Calculated properties

r2SCAN+rVV10 gives a neutral missing hydrogen atom (v_H) in Na₃TeH (Pm3̄m, No. 221) (vs. pure elements, 40 atoms/cell) an E_f of 1.30 eV.
DFT-PBEsol gives a neutral bromine-on-gold antisite defect (Br_Au) in Fr₄AuBr₃ (Cmmm, No. 65) (vs. pure elements, 32 atoms/cell) an E_f of -3.52 eV.
DFT-r2SCAN predicts that a neutral magnesium-on-copper antisite defect (Mg_Cu) (next to 4 Cu, 4 Mg and 4 Pd) in Mg₂Pd₃Cu₃ (Pmmm, No. 47) (vs. pure elements, 32 atoms/cell) has an E_f of -0.23 eV.
DFT-r2SCAN predicts that a neutral Pd-on-Sc antisite (8-fold site) in Sc4Pd2CuGa (R-3m) (32-atom cell, from the pure elements) has an E_f of 0.51 eV.
DFT-r2SCAN gives a neutral molybdenum-on-antimony antisite defect (Mo_Sb) in HfMoSb (I4/mmm, No. 139) (vs. pure elements, 30 atoms/cell) an E_f of 3.44 eV.
DFT-PBEsol predicts that a neutral missing tin atom (v_Sn) (site 2 of 2) in MgZnSn₃O₈ (Cm, No. 8) (vs. pure elements, 26 atoms/cell) has an E_f of 10.84 eV.
DFT-HSE06 predicts that a neutral indium-on-aluminum antisite defect (In_Al) in In₅AlAs₆ (P1̄, No. 2) (vs. pure elements, 48 atoms/cell) (remark: doubtful: it includes the strain energy of another functional's geometry) has an E_f of 0.23 eV.
OFR2 gives a neutral Ru vacancy (site 2 of 2) in Ti5Ru4Zn (P4/mmm) (40-atom cell, from the pure elements) (remark: doubtful: it includes the strain energy of another functional's geometry) an E_f of 3.06 eV.